{"compound": "SiHCl₂ on Ni/Si-terminated NiSi(111) with 7.8 preadsorbed Ni atoms/nm²", "system": "A = 1.16 nm²", "method": "rev-vdW-DF2", "remark": "an adsorbed state may be short-lived", "d_min(Cl–Ni), adsorbate Cl to surface Ni [Å]": 2.34, "d_min(Si–Ni), adsorbate Si to surface Ni [Å]": 2.20, "maximum Cl-Si bond length within the adsorbate [Å]": 2.22, "intramolecular Si–H bond length of the adsorbed species [Å]": 1.49}